Calculated properties

ωB97X-D3(BJ) run on product complex of the gas-phase ligand exchange TiF4 + Al(N(CH3)2)3 → Ti(N(CH3)2)F3 + Al(N(CH3)2)2F, singlet finished: entropy with respect to the infinitely separated reactants (298 K, 1 bar) = -164.7 J/(mol K), length of the additional Ti-N bond between the two reactants = 2.08 angstrom, Ti-N Mayer bond order (extra bond between the reactants) = 0.65, length of the additional F-Al bond between the two reactants = 1.76 angstrom, F-Al Mayer bond order (extra bond between the reactants) = 0.69, total Hirshfeld charge of the reactant 1 fragment = -0.42 e
ωB97X-D3(BJ) run on intermediate in the gas-phase ligand-exchange reaction BF₃ + AlCl₃ → BClF₂ + AlCl₂F, singlet, with both the old and the new bonds finished: entropy with respect to the infinitely separated reactants (298 K, 1 bar) = -154.3 J/(mol K), total Hirshfeld charge of the reactant 1 fragment = -0.08 e
ωB97X-D3(BJ) run on reactant complex (RC) of the protolysis CuCl(g) + H₂O₂(g) → Cu(OOH)(g) + HCl(g), singlet finished: entropy with respect to the infinitely separated reactants (298 K, 1 bar) = -129.2 J/(mol K), total Hirshfeld charge of the reactant 1 fragment = -0.19 e
ωB97X-D3(BJ) run on product complex of the gas-phase reaction Hf(CH3O)3Cp + Si(OH)(NH2)3 → Hf(OSi(NH2)3)(CH3O)2Cp + CH3OH, singlet; second reactant: a molecular model of a silanol on nitride; surface modeled: silicon nitride finished: entropy with respect to the infinitely separated reactants (298 K, 1 bar) = -224.3 J/(mol K), total Hirshfeld charge of the reactant 1 fragment = 0.05 e
ωB97X-D3(BJ) run on complex of MoF₅ with atomic hydrogen that precedes the gas-phase abstraction yielding MoF₄ and HF, triplet finished: entropy with respect to the infinitely separated reactants (298 K, 1 bar) = -59.0 J/(mol K), total Hirshfeld charge of the reactant 1 fragment = 0.00 e, net unpaired spin population on the atoms from the first reactant = 1.01
ωB97X-D3(BJ) run on the product complex of the gas-phase ligand exchange Al(CH3)2Cl + AlH3 → AlH(CH3)2 + AlH2Cl, singlet finished: entropy with respect to the infinitely separated reactants (298 K, 1 bar) = -154.8 J/(mol K), length of the additional Al–Al bond between the two reactants = 2.58 angstrom, MBO of the additional inter-reactant Al–Al bond = 0.34, length of the additional Al-H bond between the two reactants = 1.77 angstrom, Al-H Mayer bond order (extra bond between the reactants) = 0.42, total Hirshfeld charge of the reactant 1 fragment = -0.06 e
ωB97X-D3(BJ) run on reactant complex of the gas-phase ligand exchange Ru(C2H5)Cp(CO)2 + AlH3 → RuHCp(CO)2 + AlH2(C2H5), singlet finished: entropy with respect to the infinitely separated reactants (298 K, 1 bar) = -130.5 J/(mol K), length of the additional O-Al bond between the two reactants = 2.13 angstrom, O-Al Mayer bond order (extra bond between the reactants) = 0.30, total Hirshfeld charge of the reactant 1 fragment = 0.23 e
ωB97X-D3(BJ) run on the reactant complex of the gas-phase insertion MoOCl4 + SiH2 → MoO(SiH2Cl)Cl3, singlet finished: entropy with respect to the infinitely separated reactants (298 K, 1 bar) = -149.5 J/(mol K), length of the additional Mo-H bond between the two reactants = 2.07 angstrom, Mo-H Mayer bond order (extra bond between the reactants) = 0.30, total Hirshfeld charge of the reactant 1 fragment = 0.13 e
ωB97X-D3(BJ) run on the reactant complex of the gas-phase ligand exchange Al(CH3)2Cl + Al(CH3)2Cl → Al(CH3)Cl2 + Al(CH3)3, singlet finished: entropy with respect to the infinitely separated reactants (298 K, 1 bar) = -192.2 J/(mol K), length of the additional Cl-Al bond between the two reactants = 2.30 angstrom, Cl-Al Mayer bond order (extra bond between the reactants) = 0.62, total Hirshfeld charge of the reactant 1 fragment = 0.00 e
ωB97X-D3(BJ) run on reactant complex (RC) of the protolysis RhCl(PF₃)₂(g) + HI(g) → RhI(PF₃)₂(g) + HCl(g), singlet finished: entropy with respect to the infinitely separated reactants (298 K, 1 bar) = -145.9 J/(mol K), total Hirshfeld charge of the reactant 1 fragment = -0.24 e
ωB97X-D3(BJ) run on reactant complex (RC) for the insertion reaction InCl₃ + SiCl₂ → In(SiCl₃)Cl₂ in the gas phase, singlet finished: entropy with respect to the infinitely separated reactants (298 K, 1 bar) = -162.6 J/(mol K), length of the additional In-Cl bond between the two reactants = 2.46 angstrom, In-Cl Mayer bond order (extra bond between the reactants) = 0.54, total Hirshfeld charge of the reactant 1 fragment = -0.01 e
ωB97X-D3(BJ) run on intermediate in the gas-phase ligand-exchange reaction ScBr₃ + AlI₃ → ScBr₂I + AlBrI₂, singlet, with both the old and the new bonds finished: entropy with respect to the infinitely separated reactants (298 K, 1 bar) = -167.4 J/(mol K), total Hirshfeld charge of the reactant 1 fragment = -0.04 e
ωB97X-D3(BJ) run on reactant complex of the gas-phase ligand exchange Ni(CH2CHCH2)Cp + Al(CH3)3 → Ni(CH3)Cp + Al(CH2CHCH2)(CH3)2, singlet finished: entropy with respect to the infinitely separated reactants (298 K, 1 bar) = -180.3 J/(mol K), total Hirshfeld charge of the reactant 1 fragment = 0.19 e
ωB97X-D3(BJ) run on exit-channel complex of the gas-phase Ni(CH₂CHCH₂)₂ + SiH₄ → Ni(CH₂CHCH₂)(SiH₃) + CH₃CHCH₂ silylation, singlet finished: entropy with respect to the infinitely separated reactants (298 K, 1 bar) = -128.0 J/(mol K), length of the shorter additional bond between the reactants (C-Si) = 2.60 angstrom, bond order (Mayer) of the shorter extra carbon–silicon bond joining the two reactants = 0.30, carbon–silicon interatomic distance (longer additional reactant–reactant bond) = 2.77 angstrom, MBO(C–Si) for the longer additional inter-reactant bond = 0.20, total Hirshfeld charge of the reactant 1 fragment = 0.06 e
ωB97X-D3(BJ) run on intermediate in the gas-phase ligand-exchange reaction SnCl₂ + BH₃ → SnHCl + BH₂Cl, singlet, with both the old and the new bonds finished: entropy with respect to the infinitely separated reactants (298 K, 1 bar) = -137.8 J/(mol K), length of the additional Sn-B bond between the two reactants = 2.74 angstrom, Sn-B Mayer bond order (extra bond between the reactants) = 0.17, total Hirshfeld charge of the reactant 1 fragment = 0.21 e
ωB97X-D3(BJ) run on reactant complex (RC) for the insertion reaction NbI₅ + SiH₂ → Nb(SiH₂I)I₄ in the gas phase, singlet finished: entropy with respect to the infinitely separated reactants (298 K, 1 bar) = -157.3 J/(mol K), length of the additional Nb-H bond between the two reactants = 1.92 angstrom, Nb-H Mayer bond order (extra bond between the reactants) = 0.43, total Hirshfeld charge of the reactant 1 fragment = 0.13 e
ωB97X-D3(BJ) run on reactant complex of the gas-phase ligand exchange Cu(dmap)2 + SiH2Cl2 → Cu(dmap)Cl + SiH2ClOCH(CH2N(CH3)2)(CH3), doublet; dmap: 1-dimethylamino-2-propoxide finished: entropy with respect to the infinitely separated reactants (298 K, 1 bar) = -185.3 J/(mol K), total Hirshfeld charge of the reactant 1 fragment = 0.33 e, net unpaired spin population on the atoms from the first reactant = 0.99
ωB97X-D3(BJ) run on intermediate in the gas-phase ligand-exchange reaction Rh(CH₂CHCH₂)₃ + BH₃ → RhH(CH₂CHCH₂)₂ + BH₂CH₂CHCH₂, singlet, with both the old and the new bonds finished: entropy with respect to the infinitely separated reactants (298 K, 1 bar) = -158.3 J/(mol K), length of the additional Rh-B bond between the two reactants = 2.70 angstrom, Rh-B Mayer bond order (extra bond between the reactants) = 0.14, total Hirshfeld charge of the reactant 1 fragment = 0.33 e
ωB97X-D3(BJ) run on prereaction complex for gas-phase formation of PtH(CH₃)₂I from Pt(CH₃)₂ and HI by oxidative addition (OA), singlet finished: entropy with respect to the infinitely separated reactants (298 K, 1 bar) = -121.8 J/(mol K), total Hirshfeld charge of the reactant 1 fragment = -0.17 e
ωB97X-D3(BJ) run on pre-reactive complex for the silylation reaction IrCl₃ + SiH₄ → Ir(SiH₃)Cl₂ + HCl in the gas phase, triplet finished: entropy with respect to the infinitely separated reactants (298 K, 1 bar) = -141.3 J/(mol K), length of the additional Ir-H bond between the two reactants = 1.62 angstrom, Ir-H Mayer bond order (extra bond between the reactants) = 0.59, total Hirshfeld charge of the reactant 1 fragment = -0.10 e, net unpaired spin population on the atoms from the first reactant = 2.02
ωB97X-D3(BJ) run on the reactant complex of the gas-phase protolysis MoCl4 + CH3CH(CH3)OH → Mo(CH3CH(CH3)O)Cl3 + HCl, triplet finished: entropy with respect to the infinitely separated reactants (298 K, 1 bar) = -159.5 J/(mol K), total Hirshfeld charge of the reactant 1 fragment = -0.20 e, net unpaired spin population on the atoms from the first reactant = 1.96
ωB97X-D3(BJ) run on reactant complex of the gas-phase reaction Mo(cyclo[CH2CHCHCHCHCHCH])(CO)2 + C6H5OH → MoH(cyclo[CH2CHCHCHCHCHCH])(OC6H5)(CO)2, singlet; second reactant: a molecular model of a phenolic hydroxyl; surface modeled: an oxidised carbon mask, or a resist finished: entropy with respect to the infinitely separated reactants (298 K, 1 bar) = -187.0 J/(mol K), length of the shorter additional bond between the reactants (Mo-C) = 2.66 angstrom, bond order (Mayer) of the shorter extra molybdenum–carbon bond joining the two reactants = 0.23, molybdenum–carbon interatomic distance (longer additional reactant–reactant bond) = 2.87 angstrom, MBO(Mo–C) for the longer additional inter-reactant bond = 0.14, total Hirshfeld charge of the reactant 1 fragment = -0.13 e
ωB97X-D3(BJ) run on reactant complex (RC) for the ligand-exchange reaction MoO₂Br₂ + AlCl₃ → MoO₂BrCl + AlBrCl₂ in the gas phase, singlet finished: entropy with respect to the infinitely separated reactants (298 K, 1 bar) = -172.2 J/(mol K), length of the additional O-Al bond between the two reactants = 1.86 angstrom, O-Al Mayer bond order (extra bond between the reactants) = 0.63, total Hirshfeld charge of the reactant 1 fragment = 0.21 e
ωB97X-D3(BJ) run on the reactant complex of the gas-phase ligand exchange RhF6 + AlH3 → RhHF5 + AlH2F, quartet finished: entropy with respect to the infinitely separated reactants (298 K, 1 bar) = -113.5 J/(mol K), length of the additional F-Al bond between the two reactants = 1.78 angstrom, F-Al Mayer bond order (extra bond between the reactants) = 0.71, total Hirshfeld charge of the reactant 1 fragment = -0.52 e, net unpaired spin population on the atoms from the first reactant = 1.05